[r2SCAN] orthorhombic In2Mg3Sc3 [Amm2]: states at the Fermi level per eV per atom of its element (Sc 3d) = 0.78, states at the Fermi level per eV per atom of its element (In 5s) = 0.013, states at the Fermi level per eV per atom of its element (In 5p) = 0.26
[r2SCAN] tetragonal CaGe4Mn4Y [P4/mmm]: states at the Fermi level per eV per atom of its element (Ca 3d) = 0.10, states at the Fermi level per eV per atom of its element (Y 4d) = 0.31, states at the Fermi level per eV per atom of its element (Mn 3d) = 0.38, states at the Fermi level per eV per atom of its element (Ge 4s) = 0.013, states at the Fermi level per eV per atom of its element (Ge 4p) = 0.15
[r2SCAN] tetragonal La3N6Ti2 [I4/mmm]: states at the Fermi level per eV per atom of its element (La 5d) = 0.045, states at the Fermi level per eV per atom of its element (La 4f) = 0.045, states at the Fermi level per eV per atom of its element (Ti 3d) = 0.054, states at the Fermi level per eV per atom of its element (N 2p) = 0.36
[r2SCAN] Ni7AlP2 [I4/mmm]: states at the Fermi level per eV per atom of its element (Ni 3d) = 0.49, states at the Fermi level per eV per atom of its element (Al 3p) = 0.14, states at the Fermi level per eV per atom of its element (P 3p) = 0.34
[r2SCAN] orthorhombic As2Sc5Se [Pnma]: states at the Fermi level per eV per atom of its element (Sc 3d) = 0.91, states at the Fermi level per eV per atom of its element (As 4s) = 0.005, states at the Fermi level per eV per atom of its element (As 4p) = 0.061, states at the Fermi level per eV per atom of its element (Se 4p) = 0.042
[r2SCAN] orthorhombic As4Pd5Sr2 [Fmmm]: states at the Fermi level per eV per atom of its element (Sr 4d) = 0.23, states at the Fermi level per eV per atom of its element (Pd 4d) = 0.28, states at the Fermi level per eV per atom of its element (As 4s) = 0.043, states at the Fermi level per eV per atom of its element (As 4p) = 0.52
[r2SCAN] hexagonal Lu5NiPb3 [P6_3/mcm]: states at the Fermi level per eV per atom of its element (Lu 5d) = 0.85, states at the Fermi level per eV per atom of its element (Lu 4f) = 0.002, states at the Fermi level per eV per atom of its element (Ni 3d) = 0.38, states at the Fermi level per eV per atom of its element (Pb 6s) = 0.021, states at the Fermi level per eV per atom of its element (Pb 6p) = 0.20
[r2SCAN] monoclinic Ga2Pd8S [C2/m]: states at the Fermi level per eV per atom of its element (Pd 4d) = 0.30, states at the Fermi level per eV per atom of its element (Ga 4s) = 0.051, states at the Fermi level per eV per atom of its element (Ga 4p) = 0.34, states at the Fermi level per eV per atom of its element (S 3p) = 0.50